{"compound": "ZrN", "space_group": "I4/mmm", "system": "Sc on the Zr site (Sc_Zr), +3% biaxial strain in the (001) plane, 1/16 doping", "method": "DFT (PBE)", "D(E) averaged from about 0.4 eV below to about 0.4 eV above EF [states/eV per atom]": 0.344}
{"compound": "C15 TiCo2", "system": "neutral Ti on the Co site (Ti_Co), supercell of 24 atoms", "method": "DFT (PBE)", "D(E) averaged from about 0.4 eV below to about 0.4 eV above EF [states/eV per atom]": 1.324}
{"compound": "GeSi9", "space_group": "I-4", "system": "P substituting for Si (site 1 of 3), 1 in 27", "method": "DFT (PBEsol)", "substitution energy E_sub [eV]": 0.15}
{"compound": "YScInN3", "space_group": "I4mm", "system": "neutral Sc-on-Y antisite, 30-atom cell, from the pure elements", "method": "PET-OMat-S (machine-learned potential)", "defect formation energy [eV]": -0.32}
{"compound": "Y3Au3Sb4", "space_group": "I-43d", "system": "neutral Sb vacancy (V_Sb), 40-atom supercell, referenced to the pure elements", "method": "DFT (PBEsol)", "defect formation energy [eV]": 2.72}
{"compound": "Cd2As2O7", "system": "thin (110)-oriented layer, roughly 11 angstroms thick", "method": "PBEsol+D3(BJ)", "IP [eV]": 7.15}
{"compound": "SnGeSi2O8", "space_group": "P1", "method": "r2SCAN+D3(BJ)", "calculated band-gap energy [eV]": 3.87}
{"compound": "In2TeS", "system": "sheet", "method": "HSE06 hybrid DFT", "calculated band-gap energy [eV]": 2.25}
{"compound": "GaAlN2", "space_group": "P3m1", "system": "Se substituting for N (site 3 of 6), 1 in 24", "method": "DFT-LDA", "remark": "doubtful: it includes the strain energy of another functional's geometry", "substitution energy E_sub [eV]": 5.43}
{"compound": "BiSb3", "space_group": "R3m", "method": "PBE+D3", "remark": "doubtful", "D(E) averaged from about 0.2 eV below to about 0.2 eV above EF [states/eV per atom]": 0.064}
{"compound": "Sn3Si5C4Ge4", "space_group": "P3m1", "system": "neutral Ge vacancy (V_Ge) (site 4 of 4), 48-atom supercell, referenced to the pure elements", "method": "DFT-LDA", "remark": "doubtful: it includes the strain energy of another functional's geometry", "defect formation energy [eV]": -1.24}
{"compound": "TaNbN2 (11-20) surface", "space_group": "P-6m2", "system": "thickness t = 8.9 Å", "method": "DFT (PBEsol)", "surface energy [J/m2]": 2.87}